[DFT-PBEsol] cubic Ir3RuSr8 (Pm-3m, no. 221) (remark: doubtful: the cell and its end members may not have kept one structure): mixing energy relative to Sr2Ir and Sr2Ru in the Fm-3m structure = -0.987 meV per atom
[LDA+U] monoclinic PtNiGeO6 (Cm, no. 8) (remark: doubtful): direction-averaged hole mass m_h (harmonic mean) = 2.888 m₀
[rVV10] h-boron nitride (P6_3/mmc, no. 194), +4.5% shear strain between [1-100] and [0001]: E(ε) − E(0) = 0.285 meV per atom, shear stress σ_s = 0.217 GPa
[DFT-PBEsol] rhombohedral TaCu3Se3Te (R3m, no. 160): static k value = 8
[DFT-HSE06] zinc blende cupric oxide, +2.4% uniaxial strain along [110], other dimensions held (remark: doubtful: the cells may differ in a second way, such as a distortion that only some of them made, so their differences needn't come from the stated change): lowest zone-center optical phonon frequency (negative if imaginary) = 140.9 cm⁻¹
[DFT-HSE06] Nb5Cr (Cmmm), -1.2% biaxial strain in the (010) plane: theoretical electronic band gap = 0.0 eV
[Stillinger-Weber (force field)] Cd3ZnSeTe3 (R3m), -2.25% biaxial strain in the (10-10) plane, other dimensions held (remark: without LO-TO splitting): highest optical phonon frequency at Γ = 297 cm⁻¹
[PET-MAD-S 1.6 (machine-learned potential)] tetragonal ZnTl2GeS4 (I-42m, no. 121) (remark: without LO-TO splitting): highest optical phonon frequency at Γ = 385 cm⁻¹